PBEsol (partly with r2SCAN force constants) + T-matrix and Boltzmann transport gives an Ir dopant on a Si site (Ir_Si) in beta-SiC (charge +1, no free-carrier scattering, 1e20 defects/cm³) (remark: the same calculation in r2SCAN missed its lab check on dopants that give free carriers; from a small supercell, whose images affect the defect strongly) an average phonon-defect relaxation rate 1/τ at 2 THz, mass mismatch only of 4.4 ns⁻¹, an average phonon-defect relaxation rate 1/τ at 3 THz, mass mismatch only of 68 ns⁻¹, an average phonon-defect relaxation rate 1/τ at 4 THz, mass mismatch only of 790 ns⁻¹, an average phonon-defect relaxation rate 1/τ at 6 THz, mass mismatch only of 110 ns⁻¹, an average phonon-defect relaxation rate 1/τ at 8 THz, mass mismatch only of 64 ns⁻¹ and an average phonon-defect relaxation rate 1/τ at 12 THz, mass mismatch only of 69 ns⁻¹.